D022 CrNi₃, at a pressure of 6 GPa by DFT-PBEsol → net magnetization 0.27 Bohr magnetons per atom
ordered W₀.₅Mo₀.₅O₃ (space group Amm2), at a pressure of 6 GPa by GLLB-SC (remark: doubtful) → directional harmonic mean hole mass ⟨1/mh*⟩⁻¹ 1.798 mₑ